Simulation summary

rhombohedral HgCd4S5 (R3m) by hybrid DFT (HSE06) → calculated VBM–CBM gap 1.5 eV
orthorhombic MoRh2 (Pnma) by DFT (r2SCAN) → calculated VBM–CBM gap 0.0 eV; vs expt.: MoRh2 (ε, hexagonal, P63/mmc): band gap 0 eV (a metal, no gap)
BaCaIn4Se8 (Fddd) by hybrid DFT (HSE06) → calculated VBM–CBM gap 2.5 eV
SmInS3 (Pmc21) by hybrid DFT (HSE06) (remark: 4f levels left out) → calculated VBM–CBM gap 2.2 eV
monoclinic Ca8Ti15SnO40 (Cm) by r²SCANh → calculated VBM–CBM gap 4.3 eV
tetragonal BaZn2O3 (I4/mmm) by r²SCAN+rVV10 → calculated VBM–CBM gap 1.8 eV
rhombohedral Mn3WSe6 (R3) by DFT (r2SCAN) → calculated VBM–CBM gap 0.0 eV
HgCd3Te4 (I-42m) by DFT (r2SCAN) → calculated VBM–CBM gap 0.7 eV; vs expt.: Cd0.75Hg0.25Te (alloy, F-43m): optical gap 1.15 eV (film, electrodeposited as x = 0.72, annealed at 300 C with Hg loss, optical absorption)
Mg4Hg11CoS16 (I-42m) by hybrid DFT (HSE06) → calculated VBM–CBM gap 1.6 eV
BaAu2O4 (I41/a), start: r²SCAN by GW (G₀W₀@r²SCAN) → calculated VBM–CBM gap 3.2 eV
cubic Zn8Te7S (F-43m) by hybrid DFT (HSE06) → calculated VBM–CBM gap 1.7 eV
LaAuBi2 (P4/nmm) by hybrid DFT (HSE06) → calculated VBM–CBM gap 0.0 eV